DFT results

compound	symmetry	functional	remark	lowest optical phonon at the zone centre (negative if imaginary) [cm⁻¹]
TiAl3	Pmmm	EAM (force field)	doubtful: it relaxed to a cell whose proportions differ from the given one's by over 8%	89.29